First-principles data

With r2SCAN, we obtain for Li2MgS2 [No. 156] an enthalpy of formation of -1.5 eV per atom.
With r2SCAN, we obtain for Pd8Pt4Te5 [No. 87] an enthalpy of formation of -0.2 eV per atom.
With r2SCAN, we obtain for Ti4Fe3Pd [No. 229] an enthalpy of formation of -0.3 eV per atom.
With r2SCAN, we obtain for Zr6RuAs2 [P-62m] an enthalpy of formation of -0.8 eV per atom.
With PBE, we obtain for half-Heusler YPdBi [F-43m] an enthalpy of formation of -1.0 eV per atom.
With PBE, we obtain for B2H6 [No. 14] (spin polarisation off) an enthalpy of formation of 0.0 eV per atom.
Calculations on AgSb [No. 194] with r2SCAN yield an enthalpy of formation of 0.1 eV per atom.
Calculations on Mg3Rh [No. 123] with r2SCAN yield an enthalpy of formation of -0.3 eV per atom.
With PBE, we obtain for MgBeF4 [I-4] an enthalpy of formation of -3.3 eV per atom.
Calculations on CsVN2 [C2/c] with r2SCAN+rVV10 yield an enthalpy of formation of -0.9 eV per atom.
Calculations on KIr2O6 [No. 227] with PBE yield an enthalpy of formation of -0.9 eV per atom.
With PBE, we obtain for Cs2PbI2Cl2 [No. 139] an enthalpy of formation of -1.5 eV per atom.
Calculations on CuMoF8 [I-4m2] with r2SCAN+U yield an enthalpy of formation of -2.3 eV per atom.
With r2SCAN+rVV10, we obtain for BaLaBr5 [No. 11] an enthalpy of formation of -2.3 eV per atom.
Calculations on B2O3 [No. 5] with r2SCAN yield an enthalpy of formation of -2.5 eV per atom. Measurements on B2O3 (phase not stated) find a formation enthalpy of -302 kcal/mol (298 K, crystalline).
Calculations on Cs2PbBrF5 [No. 8] with r2SCAN+rVV10 yield an enthalpy of formation of -2.4 eV per atom.